Computed values

* monoclinic SiGeN2O (Cc, No. 9), -1% [100] uniaxial strain: PET-MAD-S 1.6+D3(BJ) (machine-learned potential) strain energy 0.824 meV/atom, uniaxial stress σ (positive in tension) -2.085 GPa
* orthorhombic Zn3CTe (Pmmm, No. 47), at a pressure of 16 GPa: PBEsol+SOC DOS near E_F (about ±0.2 eV) 0.199 states/eV per atom
* monoclinic GeBr4 (P2_1/c, No. 14), biaxially strained by +3% in the (001) plane: HSE06@PBE calculated smallest direct gap 4.236 eV
* MoSeTe, sheet: HSE calculated bandgap 1.91 eV